Computed values

Na3Ce3US8 (R-3m) by r2SCAN+rVV10 -> nearest-neighbour bond length d(U–S) 2.72 Å, nearest-neighbour bond length d(Ce–S) 2.85 Å, nearest-neighbour bond length d(Na–S) 2.94 Å
UCa2Cs3S6 (C2/m) by r2SCAN+rVV10 -> nearest-neighbour bond length d(U–S) 2.64 Å, nearest-neighbour bond length d(Ca–S) 2.85 Å, nearest-neighbour bond length d(Cs–S) 3.42 Å